We ran optB88-vdW//r2SCAN+rVV10 on the reaction [C5H7O2]* + Ru(EtCp)2 → EtCp* + [C5H7O2]Ru(EtCp)* (Ru(EtCp)2 = bis(ethylcyclopentadienyl)ruthenium) at a full inhibitor layer of acetylacetone (enol) (bound by Hacac + OH* → C5H7O2* + H2O; 3.6 per nm²) on a-Al2O3 with an OH site density of 7.2 sites/nm² (1.11 nm² cell) (remark: not checked against measurements; a surface atom is drawn up, over an unknown barrier; from a constrained structure, not a true saddle; one patch of a glass that a learned potential made; the slab has a lower form) and found that its transition-state level, with the zero of energy at the separated reactants is 3.08 eV.
When a single Ru adatom on Cu(100) with Si in a quarter of its top layer is calculated with transition-state theory on r2SCAN+rVV10 (remark: not checked against measurements; the adatom is metastable, as it's lower once it enters or rearranges the surface; functionals disagree on its spin; the added element's arrangement is assumed; the prefactor is assumed, and may be tenfold off), the single-path rate of place exchange between adatom and surface atom at 25 °C is 3.7e+09 s⁻¹, the single-path rate of place exchange between adatom and surface atom at 100 °C is 1.5e+10 s⁻¹, the single-path rate of place exchange between adatom and surface atom at 250 °C is 7.6e+10 s⁻¹ and the single-path rate of place exchange between adatom and surface atom at 400 °C is 1.9e+11 s⁻¹.
We ran CCSD(T)//ωB97X-D3(BJ) on the gas-phase dissociative ionization e⁻ + CaI → Ca + I⁺ + 2 e⁻ (remark: not checked against measurements) and found that its minimum energy thermochemically required for the reaction at 0 K is 12.92 eV.
When AlCl3 adsorbed on amorphous SiO2 with 4.1 OH per nm² (coverage 0.69 per nm², intact) is calculated with CCSD(T)-corrected RPA+rSE//r2SCAN+rVV10 (remark: not checked against measurements; one small patch, and a learned potential made the glass; counts from the monomer, though the vapour can be largely dimers; the surface is metastable, as it has a lower form), the energy of adsorption, negative when adsorption is favorable is -1.72 eV.
We ran r2SCAN on Zn substituting for Ta in amorphous Ta2N (mean over sites) (remark: a learned potential made the glass) and found that its atoms-in-molecules (AIM) charge on Zn is 0.23 e, its Bader atomic volume of Zn is 12.8 Å^3, its magnetic moment per Zn atom is 0.0 μ_B and its shortest Zn–X distance (X = any atom) is 2.12 Å.
We ran rev-vdW-DF2 on Pt in place of one Ni atom in the top plane of the Ni-terminated δ-Ni2Si(100) surface (axes b < a < c) (remark: this method missed its lab check on pure metals; the clean slab may be magnetic; run without spin, though it may be magnetic) and found that its substitution energy of Pt for Ni relative to solid Pt and ferromagnetic bulk Ni is -0.29 eV.
We ran B2GP-PLYP-D3(BJ)//ωB97X-D3(BJ) on the gas-phase dissociative electron attachment e⁻ + PH2(NMe2) → PH2⁻ + NMe2 (remark: not checked against measurements) and found that its minimum energy thermochemically required for the reaction at 0 K is 1.65 eV.
We ran RPBE//rev-vdW-DF2 on dissociation of adsorbed SiH2F2 into SiH2F* and F* on Si-terminated t-WSi2(112) (tetragonal) (remark: not checked against measurements) and found that its surface reaction energy ΔE, each adsorbate in its own cell is -0.97 eV.
We ran r2SCAN+rVV10 on a tetragonal BaTiO3(001) film (space group P4mm) between two short-circuited RuO2-terminated SrRuO3(001) electrodes (17 cation planes thick, ending in BaO, cubic perovskite SrRuO3 strained to fit the film, abrupt single-domain model, with Sr in place of all the outermost cations at its top interface, polarized away from the top interface, planes counted from the interface that the polarization points away from) (remark: not checked against measurements) and found that its out-of-plane polar offset Δz(cation–anion) at cation plane 1 is 0.06 Å, its out-of-plane polar offset Δz(cation–anion) at cation plane 2 is 0.09 Å, its out-of-plane polar offset Δz(cation–anion) at cation plane 3 is 0.07 Å, its out-of-plane polar offset Δz(cation–anion) at cation plane 4 is 0.08 Å, its out-of-plane polar offset Δz(cation–anion) at cation plane 5 is 0.06 Å and its out-of-plane polar offset Δz(cation–anion) at cation plane 6 is 0.08 Å.
We ran r2SCAN on an In atom (neighbours O at 2.12, 2.28, 2.28, 2.33 and 2.42 Å; nearest metal Ga at 2.97 Å; 2.02 Å from the defect) with the most spin in its sphere at an O vacancy (charge +1; the missing O was bonded to 4 In; nearest metals In at 2.0 Å, In at 2.2 Å, In at 2.3 Å, In at 3.0 Å and Ga at 3.2 Å) in amorphous In-Ga oxide (In:Ga = 3:1) (remark: a learned potential made the glass; it may ionize in a larger cell; this form is never the stable one in HSE06) and found that its integrated s spin density within the atom's PAW sphere is 0.167 electrons, its p-orbital spin population in the atom's PAW sphere is 0.063 electrons and its atomic d spin population ρd within the PAW radius is -0.001 electrons.
When SiCl adsorbed at the (011) face of PtSi with Si termination (axis convention b < a < c) is calculated with r2SCAN+rVV10//rev-vdW-DF2 (remark: the same calculation in rev-vdW-DF2 missed its lab check; some starts fell apart, so it may be short-lived), the formation energy (gas-phase references: SiH4, HCl, H2) is -1.21 eV.
We ran rev-vdW-DF2//r2SCAN+rVV10 on the reaction Mo(MeCp)(CO)2(NO) → O* + C8H7MoNO2* (Mo(MeCp)(CO)2(NO) = dicarbonyl(methylcyclopentadienyl)(nitrosyl)molybdenum) at a full inhibitor layer of acetic acid (bound by AcOH → C2H3O2* + ½ H2; 5.6 per nm²), less one molecule per cell, on clean TiN(100) (1.78 nm² cell) (remark: not checked against measurements; its electronic state is in doubt) and found that its activation barrier from the adsorbed state is 0.63 eV and its reaction energy to the adsorbed products, relative to the separated reactants is -1.95 eV.